First-principles data

Formula; System; Method; Remark; Result
pristine (110) facet of W; ordered monolayer of the sulfonic acid C6H6O3S (R-SO3H → RSO3* + ½ H2, R = phenyl), 4.72 molecules per nm², 2 per cell; r2SCAN+rVV10 on rev-vdW-DF2 geometries; not checked against measurements; "reaction energy per molecule (from the uncoated surface and the gas, negative if favourable) -3.10 eV; work function of the uncoated surface 5.02 eV"
clean alpha-Al2O3 (0001); ordered monolayer of the thiol C8H18S (R-SH → RS* + H*, R = octyl, H* on a surface anion), 2.56 molecules per nm², 1 per cell; optB88-vdW on rev-vdW-DF2 geometries; not checked against measurements; reaction energy per molecule (from the uncoated surface and the gas, negative if favourable) -2.42 eV
pristine (111) facet of Cu; ordered monolayer of the carboxylic acid C11H5F17O2 (R-COOH → RCOO* + ½ H2, R = 1H,1H,2H,2H-perfluorodecyl), 3.64 molecules per nm², 2 per cell; optB88-vdW on rev-vdW-DF2 geometries; not checked against measurements; reaction energy per molecule (from the uncoated surface and the gas, negative if favourable) -1.84 eV
bare rutile TiO2(110); ordered monolayer of the thiol C4H10S (R-SH → RS* + H*, R = butyl, H* on a surface anion), 3.49 molecules per nm², 2 per cell; r2SCAN+rVV10 on rev-vdW-DF2 geometries; "not checked against measurements; sensitive to the slab's thickness; protons moved, so the layer isn't quite the equation's product"; reaction energy per molecule (from the uncoated surface and the gas, negative if favourable) -1.28 eV
pristine (0001) facet of Ru; ordered monolayer of the thiol C11H22S (R-SH → RS* + ½ H2, R = undec-10-enyl), 5.29 molecules per nm², 1 per cell; rev-vdW-DF2; not checked against measurements; "reaction energy per molecule (from the uncoated surface and the gas, negative if favourable) -2.93 eV; reaction energy per area (from the uncoated surface and the gas, negative if favourable) -15.5 eV/nm²; work function of the uncoated surface 5.35 eV"
bare Mo(110); ordered monolayer of the phosphonic acid C8H19O3P (R-PO(OH)2 → RPO3* + H2, R = octyl), 4.77 molecules per nm², 1 per cell; BEEF-vdW on rev-vdW-DF2 geometries; not checked against measurements; "reaction energy per molecule (from the uncoated surface and the gas, negative if favourable) -3.19 eV; work function of the uncoated surface 4.79 eV"
HfO2(001) (monoclinic, clean surface); ordered monolayer of the amine C12H27N (R-NH2 → RNH2*, R = dodecyl), 2.53 molecules per nm², 2 per cell; r2SCAN+rVV10 on rev-vdW-DF2 geometries; "not checked against measurements; includes a rearrangement of the surface"; reaction energy per molecule (from the uncoated surface and the gas, negative if favourable) -2.76 eV
bare wurtzite ZnO(10-10); ordered monolayer of the phosphonic acid C18H39O3P (R-PO(OH)2 → RPO3H* + H*, R = octadecyl, H* on a surface anion), 2.98 molecules per nm², 1 per cell; rev-vdW-DF2; not checked against measurements; "reaction energy per molecule (from the uncoated surface and the gas, negative if favourable) -4.51 eV; reaction energy per area (from the uncoated surface and the gas, negative if favourable) -13.5 eV/nm²"
pristine (111) facet of Au; ordered monolayer of the carboxylic acid C13H26O2 (R-COOH → RCOO* + ½ H2, R = dodecyl), 4.58 molecules per nm², 1 per cell; rev-vdW-DF2; "not checked against measurements; without the herringbone reconstruction"; "reaction energy per molecule (from the uncoated surface and the gas, negative if favourable) -0.68 eV; reaction energy per area (from the uncoated surface and the gas, negative if favourable) -3.1 eV/nm²; work function of the uncoated surface 5.44 eV"
unmodified Cu2O (111) surface; ordered monolayer of the thiol C6H6S (R-SH → RS* + H*, R = phenyl, H* on a surface anion), 4.84 molecules per nm², 3 per cell; rev-vdW-DF2; "not checked against measurements; a non-stoichiometric surface may be more stable; the molecules pull a cation off the surface, and may etch it"; "reaction energy per molecule (from the uncoated surface and the gas, negative if favourable) -1.91 eV; reaction energy per area (from the uncoated surface and the gas, negative if favourable) -9.2 eV/nm²"
SiO2(0001) (α-quartz, 9.7 geminal SiOH/nm²); ordered monolayer of the aminosilane C6H17NSi (O-H* + R-SiMe2(NMe2) → O-SiMe2R* + HNMe2, R = ethyl), 3.25 molecules per nm², 2 per cell; rev-vdW-DF2; not checked against measurements; "reaction energy per molecule (from the uncoated surface and the gas, negative if favourable) -0.37 eV; reaction energy per area (from the uncoated surface and the gas, negative if favourable) -1.2 eV/nm²"
bare TiN(100); ordered monolayer of the thiol C11H24S (R-SH → RS* + ½ H2, R = undecyl), 3.2 molecules per nm², 2 per cell; r2SCAN+rVV10 on rev-vdW-DF2 geometries; not checked against measurements; "reaction energy per molecule (from the uncoated surface and the gas, negative if favourable) -2.15 eV; work function of the uncoated surface 2.79 eV"
pristine (0001) facet of Co; ordered monolayer of the phosphonic acid C4H11O3P (R-PO(OH)2 → RPO3* + H2, R = butyl), 3.17 molecules per nm², 1 per cell; BEEF-vdW on rev-vdW-DF2 geometries; not checked against measurements; "reaction energy per molecule (from the uncoated surface and the gas, negative if favourable) -1.03 eV; work function of the uncoated surface 5.14 eV"
WO3(001) (monoclinic, clean surface); ordered monolayer of the phosphonic acid C18H39O3P (R-PO(OH)2 → RPO3H* + H*, R = octadecyl, H* on a surface anion), 1.84 molecules per nm², 1 per cell; rev-vdW-DF2; "not checked against measurements; protons moved, so the layer isn't quite the equation's product"; "reaction energy per molecule (from the uncoated surface and the gas, negative if favourable) -3.29 eV; reaction energy per area (from the uncoated surface and the gas, negative if favourable) -6.1 eV/nm²"
pristine (110) facet of Ta; ordered monolayer of the thiol C8H18S (R-SH → RS* + ½ H2, R = octyl), 4.35 molecules per nm², 1 per cell; rev-vdW-DF2; not checked against measurements; "reaction energy per molecule (from the uncoated surface and the gas, negative if favourable) -3.37 eV; reaction energy per area (from the uncoated surface and the gas, negative if favourable) -14.6 eV/nm²; work function of the uncoated surface 5.03 eV"